* iron orthoniobate (space group P2₁/c), (011) surface: r²SCAN+U surface energy 0.63 J m-2
* Hf₂Ta₂CN₃ (space group R3̄m), (011̄8) surface: r2SCAN surface energy 1.57 J m-2
* SiB₄As₃ (space group P4̄3m), (100) surface: r²SCAN+rVV10 surface energy 1.90 J m-2
* tantalum rhenium boride (Ta₃Re₂B₂) (space group Cmmm), (170) surface: r2SCAN surface energy 3.59 J m-2
* CsMoOBr₃F₂ (space group P1̄), (001) surface: r²SCAN+rVV10 surface energy 0.10 J m-2
* cobalt nickel silicide (CoNi₂Si₆) (space group Cmcm), (101) surface, nonmagnetic calculation: PBEsol surface energy 1.65 J m-2
* titanium tin oxide (Ti₃SnO₈) (space group C2/m), (100) surface: r2SCAN surface energy 0.42 J m-2
* thallium calcium telluride (Tl₄CaTe₃) (space group I4/mcm), (001) surface: r²SCAN+rVV10 (remark: may be polar) surface energy 0.56 J m-2
* HgCd₃In₂As₂S₄ (space group Pmn2₁), (010) surface: r2SCAN surface energy 0.34 J m-2
* intermetallic Fe₂Co (space group I4/mmm), (103) surface: r2SCAN surface energy 2.68 J m-2
* thallium tin selenide (Tl₂SnSe₂) (space group R3̄m), (011̄5) surface: r²SCAN+rVV10 surface energy 0.30 J m-2
* praseodymium mononitride (space group R3m), (112̄0) surface: r²SCAN+rVV10 surface energy 1.46 J m-2